Computed values

| formula | space group | functional | remark | magnetic moment [μB/atom] |
|---|---|---|---|---|
| monoclinic Sn$_{7}$RuO$_{16}$ | #5 | r²SCANh | the magnetic order is undecided | 0.08 |
| orthorhombic LaAsS | #62 | r2SCAN | - | 0.00 |
| monoclinic lithium metavanadate | - | r2SCAN | - | 0.00 |
| Fe4AlGe | P3m1 | r²SCAN+rVV10 | - | 1.54 |
| La3AuSi3 | Imm2 | PBEsol | - | 0.00 |
| Nb2RhGa3 | P63/mmc | r2SCAN | - | 0.00 |
| orthorhombic Y$_{5}$Ga$_{2}$O$_{2}$ | #74 | r2SCAN | - | 0.00 |
| orthorhombic MgSiAsP | #24 | r²SCAN+rVV10 | - | 0.00 |
| SrMg2Rh | Cmcm | r2SCAN | - | 0.00 |
| GaNb4S8 | F-43m | r2SCAN | - | 0.00 |
| triclinic AgIn$_{24}$As$_{7}$Se$_{24}$ | #1 | r²SCAN+rVV10 | - | 0.00 |
| orthorhombic ErAsSe | #62 | r2SCAN | 4f moments left out | 0.00 |
| tetragonal Cu$_{16}$Cd$_{7}$PdO$_{32}$ | #82 | r²SCANh | - | 0.00 |
| Ag16ZnGa8Al7Te32 | I-4 | r²SCAN+rVV10 | - | 0.00 |
| monoclinic CuNb$_{4}$Te$_{2}$Se$_{6}$ | #12 | r²SCAN+rVV10 | the magnetic order is undecided | 0.00 |
| tetragonal Ba$_{2}$CuGe$_{2}$O$_{7}$ | #113 | HSE06 | - | 0.00 |
| orthorhombic BaPd$_{5}$Sb$_{2}$ | #71 | r2SCAN | - | 0.00 |
| rhombohedral Sc$_{2}$MgHf | #166 | r2SCAN | the magnetic order is undecided | 0.00 |
| rhombohedral Ba$_{2}$PdCu | #160 | r²SCAN+rVV10 | - | 0.00 |
| orthorhombic Sr$_{2}$Pd$_{3}$P$_{3}$ | #71 | r2SCAN | - | 0.00 |
| rhombohedral Bi$_{3}$InTe$_{6}$ | #166 | r²SCAN+rVV10 | - | 0.00 |
| orthorhombic cesium molybdate | - | r2SCAN | - | 0.00 |
| hexagonal beryllium (Be) | #194 | r2SCAN | - | 0.00 |
| tetragonal Mn$_{2}$AlSi | #139 | r2SCAN | - | 0.00 |
| tetragonal Zr$_{4}$O$_{5}$N$_{2}$ | #108 | HSE06 | - | 0.00 |
| tetragonal NaAlSe$_{2}$ | #140 | r2SCAN | - | 0.00 |
| orthorhombic Zn$_{2}$VN$_{3}$ | #36 | HSE06 | - | 0.00 |
| cubic Cu$_{4}$Al | #198 | r2SCAN | - | 0.00 |
| rhombohedral NbGa$_{31}$Sb$_{8}$As$_{24}$ | #160 | r²SCAN+rVV10 | - | 0.00 |
| hexagonal Gd$_{2}$NiRu$_{3}$ | #194 | r2SCAN | - | 2.27 |
| tetragonal ordered Cd$_{0.2}$Zn$_{0.8}$Se | #119 | r²SCAN+rVV10 | - | 0.00 |
| CaAs | P-62m | r²SCAN+rVV10 | - | 0.00 |